Calculated properties

| Formula | Case | Theory | Remark | Onset of the O K-edge absorption (where the cross-section reaches 0.25 Mb) [eV] | Centroid of the O K-edge absorption (over 528 to 548 eV) [eV] | Peak energy of the O K-edge absorption (1st of 5 peaks) [eV] | Peak energy of the O K-edge absorption (2nd of 5 peaks) [eV] | Peak energy of the O K-edge absorption (3rd of 5 peaks) [eV] | Peak energy of the O K-edge absorption (4th of 5 peaks) [eV] |
|---|---|---|---|---|---|---|---|---|---|
| am-InGaZnO₄ | O atom (neighbours Zn at 1.91 Å (which has 4 O), Zn at 2.06 Å (5 O), In at 2.09 Å (5 O), In at 2.28 Å (6 O)), quenched sample no. 6, free of defects, convolved with a 1 eV broadening function, energies calibrated on the observed peak of ZnO | r²SCAN with half a core hole | such values missed their lab check; a learned potential made the glass | 531.46 | 538.96 | 533.9 | 536.2 | 538.1 | 541.2 |